Q: What does PBE give for O6Pb2RuTi [I4/m, no. 87]?
A: The enthalpy of formation is -1.61 eV per atom.